crystal	symmetry	case	functional	result
InAl2AsSb2	Imm2	(010) surface, 19.4 Å film	r2SCAN+rVV10	ionization potential 5.13 eV
Rh2NiAl	Fm-3m, cubic	-	PBEsol+DMFT	largest lasting moment of a d shell in the paramagnet 0.528 μB; largest instantaneous moment of a d shell 1.179 μB
Ca2PtAs2	C2/m, monoclinic	(110) slab, 7.9 Å slab	r2SCAN-L	computed band gap 0.00 eV
IrGa4Al	I4/mcm	-	r2SCAN meta-GGA	lattice constant a 6.443 Å; lattice constant c 9.595 Å
Ca2RhPt3	R-3m	Au substituting for Pt, 1 in 12	r2SCAN meta-GGA	substitution energy 0.73 eV
Zr2VCo3	P6_3/mmc, hexagonal	-	HSE06 hybrid DFT	density of states within about 0.4 eV of the Fermi level 0.640 states/eV per atom
In3Ga4AlAs8	Cm	neutral In vacancy (site 2 of 3), 32-atom cell	r2SCAN meta-GGA	mean outward shift of the defect site's first shell of neighbours -0.219 Å; largest shift of a host atom 0.333 Å
TaMoSi	Pnma, orthorhombic	(100) slab, 13.6 Å slab	r2SCAN meta-GGA	density of states within about 0.2 eV of the Fermi level 0.647 states/eV per atom
CsBeCl3	C2/m, monoclinic	(110) slab, 14.0 Å slab	HSE06 hybrid DFT	mean distance to the nearest neighbour 2.300 Å; distance between the film's outermost nuclei 12.57 Å; shortest distance between two atoms 1.948 Å
VZn2Ga	P4/mmm, tetragonal	-	BEEF-vdW	elastic constant C33 197.2 GPa; elastic constant C44 80.22 GPa; Poisson's ratio (Hill average) 0.234; longitudinal speed of sound in a polycrystal 5.383 km/s; transverse speed of sound in a polycrystal 3.172 km/s; elastic Debye temperature 430.6 K
Y3PSb2	I4/mmm	-	MACE-MPA-0 (machine-learned potential)	volume 27.6 Å³/atom
La2PbTiO6	R3, rhombohedral	-	r2SCAN0	computed widest gap near the Fermi level 4.506 eV; computed gap between filled and empty levels 4.506 eV